First-principles data

Zn5Al3 in R-3m was studied in r²SCAN, where its Zn 3d PDOS at EF (states/eV/Zn atom) equals 0.011 and its Al 3p PDOS at EF (states/eV/Al atom) equals 0.26.
MgCo3B2 in P6/mmm was studied in r²SCAN, where its Drude plasma energy ħΩ_p equals 3.90 eV, its Fermi velocity vF (rms) equals 4.76 ×10⁵ m/s, its bulk resistivity × electron mean free path equals 15.7 ×10⁻¹⁶ Ω m², its min. plasma freq. equals 3.63 eV, its ħω_p (max) equals 4.40 eV and its ρ0λ along the best axis equals 13.2 ×10⁻¹⁶ Ω m².
the barium cadmium germanide BaCdGe in P63/mmc, hexagonal was studied in HSE, where its calculated E_gap equals 0.0 eV.
BaCaNi3 intermetallic in P3m1, trigonal was studied in r²SCAN+rVV10, where its product of resistivity and electron mean free path along the least favourable axis equals 41.6 ×10⁻¹⁶ Ω m² and its spin polarization P of the electric current equals -7 %.